Si2Te (P2/c) by HSE06 with spin-orbit coupling -> SOC-included electronic gap at the HSE06 level 0.20 eV, signed inversion gap at the HSE06 level (positive if normal, negative if inverted) 1.31 eV, topological energy gap from the HSE06 hybrid functional 0.00 eV
MgO (Pm-3m) by HSE06 with spin-orbit coupling -> SOC-included electronic gap at the HSE06 level 4.15 eV, topological energy gap from the HSE06 hybrid functional 0.00 eV
Ga8Sb7As (F-43m) by HSE06 with spin-orbit coupling -> SOC-included electronic gap at the HSE06 level 0.09 eV, signed inversion gap at the HSE06 level (positive if normal, negative if inverted) 0.09 eV
Ta5Al3C (P63/mcm) by HSE06 with spin-orbit coupling -> SOC-included electronic gap at the HSE06 level 0.00 eV, signed inversion gap at the HSE06 level (positive if normal, negative if inverted) -0.67 eV
Bi8Te3 (R-3m) by HSE06 with spin-orbit coupling -> SOC-included electronic gap at the HSE06 level 0.00 eV, topological energy gap from the HSE06 hybrid functional 0.00 eV
Ge2Se3 (P21/c) by HSE06 with spin-orbit coupling -> SOC-included electronic gap at the HSE06 level 0.96 eV, signed inversion gap at the HSE06 level (positive if normal, negative if inverted) 1.71 eV, topological energy gap from the HSE06 hybrid functional 0.00 eV